Compound	Space group	Method	Result
Zr2FePdBi2	I-42d, no. 122	DFT (r2SCAN)	electron density-of-states effective mass 1.5 m_0; Nc at room temperature 4.7e+19 cm^-3; energy of the next conduction band above the lowest one 0.00 eV; hole effective mass mp* 1.8 m_0; DOS effective mass m*_DOS (holes) 5.8 m_0; effective density of states for holes at room temperature 3.5e+20 cm^-3
Ca2BiGaO6	P21/c, no. 14	DFT (r2SCAN)	C44 94.2 GPa; C55 70.2 GPa; C66 69.3 GPa; C15 4.0 GPa; C25 10.6 GPa; C35 -12.9 GPa